Computed values

cesium rubidium cadmium hydride Cs₂RbCdH₅ (I4/mcm, no. 140); r²SCAN (remark: has imaginary modes; without LO-TO splitting); top zone-centre optical mode 1410 cm⁻¹
rubidium cerium telluride RbCeTe₂ (R3̄m, no. 166); r2SCAN+rVV10 (remark: without LO-TO splitting); top zone-centre optical mode 145 cm⁻¹
potassium copper fluoride KCuF₃ (P4/mbm, no. 127); r²SCAN (remark: without LO-TO splitting); top zone-centre optical mode 493 cm⁻¹
Tl2HgGeTe4 (I-42m); r2SCAN+rVV10 (remark: without LO-TO splitting); top zone-centre optical mode 216 cm⁻¹